Calculated properties

## SnGe$_{5}$ (space group Imm2, No. 44), As-for-Ge substitution (next to 2 Ge and 2 Sn), under +1.6% of biaxial strain in the (100) plane ({110} on the underlying cubic axes), 20% As
GGA-PBEsol results
lattice parameter a: 4.098 Å
unit-cell parameter b: 12.55 Å
c-axis lattice parameter: 5.927 Å
mean distance between the dopant and its 4 nearest neighbours: 2.608 Å
volumetric strain based on volume per atom: 0.374 %